Simulation summary

| crystal | space group | case | theory | remark | result |
|---|---|---|---|---|---|
| Ir | Fm-3m | cleavage through a sheet of La on Ir sites in the (111) plane, 3.91 La per nm² or 1 per 4 primitive cells of the plane, neutral cell, cut between atomic planes 2.22 Å apart | r2SCAN+rVV10 on r2SCAN geometries | not checked against measurements; r2SCAN probably overstates the clean faces' magnetism | relaxed work of separation W_sep (both surfaces combined) 3.20 J/m^2 |
| Si | Fd-3m | cleavage on the (310) plane, with a stepped cut in a cell of 10.18 × 10.18 Å at 115° | HSE06 on r2SCAN geometries | not checked against measurements | Griffith work of fracture after relaxation (both fracture surfaces together, lowest-energy structure identified by r2SCAN) 3.31 J/m^2 |
| Zr | P63/mmc | cleavage on the (10-10) plane, cut between atomic planes 1.87 Å apart | RPBE on rescaled r2SCAN geometries | not checked against measurements | relaxed W_sep (1×1 cell, total for the two surfaces) 3.12 J/m^2; ideal work of separation W_sep to create two unrelaxed surfaces 3.17 J/m^2; critical stress σc for rigid cleavage, estimated at the r²SCAN peak-stress opening 15.4 GPa |
| ruthenium (Ru) | P6₃/mmc, no. 194 | decohesion at a (0001) layer of chromium atoms substituting for ruthenium, Cr coverage 3.95 atoms nm⁻² or 1 per 4 primitive 1×1 cells, no net cell charge, cleavage through a 2.13 Å interlayer gap | RPBE on rescaled r2SCAN geometries | not checked against measurements; may be of another magnetic state | relaxed work of separation W_sep (both surfaces combined) 4.90 J/m^2 |
| PbS | Fm-3m | cleavage on the (111) plane, with a stepped cut in a cell of 8.45 × 8.45 Å at 60° | r²SCAN | not checked against measurements; may depend on the slab's thickness | Griffith work of fracture after relaxation (both fracture surfaces together, lowest-energy structure identified by r2SCAN) 0.758 J/m^2 |
| hafnium (Hf) | P6₃/mmc, no. 194 | cleavage fracture on (112̄0) planes, interlayer spacing 1.60 Å at the cleavage plane | RPBE on rescaled r2SCAN geometries | not checked against measurements; may be of another magnetic state | relaxed W_sep (1×1 cell, total for the two surfaces) 3.45 J/m^2; ideal work of separation W_sep to create two unrelaxed surfaces 3.72 J/m^2; critical stress σc for rigid cleavage, estimated at the r²SCAN peak-stress opening 17.5 GPa |
| Y | P63/mmc | cleavage on the (10-10) plane, cut between atomic planes 2.13 Å apart | PBEsol on rescaled r2SCAN geometries | not checked against measurements | relaxed W_sep (1×1 cell, total for the two surfaces) 2.15 J/m^2; ideal work of separation W_sep to create two unrelaxed surfaces 2.22 J/m^2; critical stress σc for rigid cleavage, estimated at the r²SCAN peak-stress opening 9.30 GPa |
| zirconium trialuminide (ZrAl₃) | I4/mmm, no. 139 | cleavage fracture on (100) planes, D0_23, cut across a 2.00 Å interplanar spacing, both faces terminated by Zr and Al together | PBEsol on rescaled r2SCAN geometries | not checked against measurements | relaxed W_sep (1×1 cell, total for the two surfaces) 3.66 J/m^2; ideal work of separation W_sep to create two unrelaxed surfaces 3.72 J/m^2; critical stress σc for rigid cleavage, estimated at the r²SCAN peak-stress opening 24.9 GPa |